DFT results

[PBEsol] orthorhombic Cu₂GeS₂Se (space group Imm2, orthorhombic), +0.5% isotropic strain within the (001) plane: volume = 19.0 Å³ per atom
[r²SCAN] MnP-type PtGe (space group Pnma), -1.5% biaxial strain in the (001) plane: density of states within about 0.2 eV of the Fermi level = 0.254 states/eV per atom, energy relative to the unstrained cell = 5.728 meV/atom, mean in-plane stress, positive in tension = -3.697 GPa
[HSE06] orthorhombic HfIr (space group Pmma, orthorhombic): theoretical band gap = 0.00 eV
[HSE06] orthorhombic NbTiSi₂ (space group Amm2, orthorhombic): volume = 14.9 Å³ per atom
[SOGGA] tetragonal Nb₂VMn₃ (space group P4/mmm, tetragonal), +3% isotropic strain within the (110) plane: density of states within about 0.2 eV of the Fermi level = 0.420 states/eV per atom, energy relative to the unstrained cell = 25.28 meV/atom, mean in-plane stress, positive in tension = 9.754 GPa
[r²SCAN] cubic Ni₄In₅Sn₃ (space group P4̄3m, cubic): density = 8.258 g/cm³, mean distance to the nearest neighbour = 2.659 Å, lattice constant a = 6.165 Å, mean distance from Sn to its 4 nearest neighbours = 2.659 Å
[MGGAC] monoclinic InAl₂Te₃ (space group C2/m, monoclinic): theoretical smallest direct gap = 2.385 eV
[r2SCAN+D3(BJ)] trigonal Zr₂SSe₂Te (space group P3m1, trigonal): density = 5.302 g/cm³, mean distance to the nearest neighbour = 2.681 Å, lattice constant a = 3.800 Å, lattice constant c = 12.53 Å, mean distance from the Zr site to its 6 nearest neighbours = 2.712 Å